First-principles data

Compound; System; Functional; Remark; Al 2p3/2 BE shift from the substrate signal [eV]
pristine am-Al2O3 surface; "surface Al atom (bonded to 5 O; 2.4 Å below the adsorbate-free surface's top heavy atom) beside reacted AlMe3 (split into C2H6Al (on Al and O) and CH3 (on Al)), 0.90 nm⁻² coverage"; HSE06 ΔSCF on r2SCAN+rVV10 geometries; "its lab check passed, but had no case like this; one small patch, and a learned potential made the glass; other products may be lower"; 0.00